Calculated properties

- hexagonal titanium diboride: DFT-PBEsol DOS within ~0.2 eV of EF 0.124 states/eV per atom
- ordered In₀.₇₅Ga₀.₂₅Te₀.₇₅Se₀.₂₅ (Immm): DFT-r2SCAN DOS within ~0.2 eV of EF 0.396 states/eV per atom
- AlB2-type NbB2 (P6/mmm): DFT-PBE DOS within ~0.2 eV of EF 0.334 states/eV per atom, average vF 8.277 10⁵ m/s
- SnInAg (Imm2): BLYP DOS within ~0.2 eV of EF 0.407 states/eV per atom, average vF 10.56 10⁵ m/s, free-carrier plasma energy averaged over all directions 8.517 eV, orientation-averaged ρλ product 8.966 10⁻¹⁶ Ω m²
- TaTiSiGe (Pmmm), ε_biax = +1.5% in the (001) plane: DFT (LDA) DOS within ~0.2 eV of EF 0.487 states/eV per atom
- Ni₃Pd₄Co₃ (Cm): DFT-PBEsol DOS within ~0.2 eV of EF 1.183 states/eV per atom, spin polarization ratio near the Fermi energy -75.29 %, largest atomic spin magnetic moment 1.936 μ_B
- Pb₂SiC (Pmm2): rev-vdW-DF2 DOS within ~0.2 eV of EF 0.347 states/eV per atom, average vF 8.412 10⁵ m/s
- TiScN₂ (Pmmn), under uniaxial strain of +2% in the [010] direction: DFT-PBEsol DOS within ~0.2 eV of EF 0.311 states/eV per atom
- V2NbCN2 (Immm): DFT-PBEsol DOS within ~0.2 eV of EF 0.649 states/eV per atom
- In₂NP (P-6m2): optB88-vdW (remark: doubtful) DOS within ~0.2 eV of EF 0.263 states/eV per atom
- AlSb (P4/mmm), on the lattice of SnSb: DFT-PBE DOS within ~0.2 eV of EF 0.514 states/eV per atom
- Co₄Ni₃ (I4/mmm): vdW-DF-C09 DOS within ~0.2 eV of EF 1.115 states/eV per atom, spin polarization ratio near the Fermi energy -71.45 %, largest atomic spin magnetic moment 1.595 μ_B
- rock-salt indium nitride (Fm-3m): DFT-PBEsol DOS within ~0.2 eV of EF 0.021 states/eV per atom, VRH shear modulus G 104.9 GPa, polycrystalline Young's modulus (Hill) 263.3 GPa, stiffness matrix element C11 287.9 GPa, stiffness matrix element C12 124.9 GPa, stiffness matrix element C44 124.1 GPa
- CoFeMn₂ (P4mm), ε_biax = -1.5% in the (110) plane: DFT-PBE DOS within ~0.2 eV of EF 0.994 states/eV per atom, average vF 1.869 10⁵ m/s, spin polarization ratio near the Fermi energy 54.94 %, largest atomic spin magnetic moment 2.548 μ_B, strain energy Es 6.414 meV atom⁻¹, ⟨σ∥⟩ (tension positive) -5.947 GPa
- VTaS₅ (I4mm): PBE+U DOS within ~0.2 eV of EF 0.554 states/eV per atom
- PdHfTe₂S₂ (P2/m): rev-vdW-DF2 DOS within ~0.2 eV of EF 0.296 states/eV per atom
- VTaO₄ (Cmmm): DFT-PBE DOS within ~0.2 eV of EF 0.516 states/eV per atom, spin polarization ratio near the Fermi energy 94.57 %
- Ag5NiSn2 (Pmm2): DFT-r2SCAN DOS within ~0.2 eV of EF 0.341 states/eV per atom
- ordered HgS₀.₅Se₀.₅ (Amm2), at the lattice parameters of Pb₂SSe: rev-vdW-DF2 (remark: doubtful) DOS within ~0.2 eV of EF 0.259 states/eV per atom
- Al₂NiCo (P4/mmm): DFT-PBE DOS within ~0.2 eV of EF 0.500 states/eV per atom, spin polarization ratio near the Fermi energy 17.49 %, largest atomic spin magnetic moment 0.509 μ_B
- CuPt-ordered InAs₀.₅Sb₀.₅, ε_biax = -1.5% in the (10-10) plane: DFT-PBEsol (remark: doubtful) DOS within ~0.2 eV of EF 0.035 states/eV per atom
- ZnSbAsO (P4/nmm), at 3 GPa: DFT-PBEsol DOS within ~0.2 eV of EF 0.132 states/eV per atom
- MoWTaP₃ (Amm2), under uniaxial strain of +2.4% in the [100] direction: WC DOS within ~0.2 eV of EF 0.434 states/eV per atom
- CdSiN₂ (P-6m2), at the lattice parameters of HgSiN₂: DFT (LDA) DOS within ~0.2 eV of EF 0.386 states/eV per atom, average vF 4.067 10⁵ m/s